Calculated properties

Formula & Functional & Remark & Enthalpy of bond dissociation at 298 K [kJ mol⁻¹] \\
\hline
gas-phase reaction BiH2(NHMe) → BiH2 + NHMe & CCSD(T)//PBE0-D3(BJ) & not checked against measurements & 190.9 \\